formula & space group & system & measured & method & remark & result \\
\hline
rhombohedral IrTeBr & No. 160 & - & - & hybrid DFT (HSE06) & - & electron effective mass 0.57 mₑ \\
tetragonal CrCu4Rh2Pd & No. 115 & - & - & PET-OMat-S (machine-learned potential) & - & bulk modulus B 159 GPa \\
tetragonal CrMoN2 & No. 123 & - & - & hybrid DFT (HSE06) & doubtful: the run may have ended in a false, metastable or unconverged electronic or spin state & magnetization M 0.27 μB per atom \\
tetragonal CoNi3 & No. 139 & on the lattice of PtNi3 & unstrained Co0.25Ni0.75 (alloy, Fm-3m): saturation moment per atom = 0.89 μB & optB88-vdW & - & magnetization M 0.91 μB per atom \\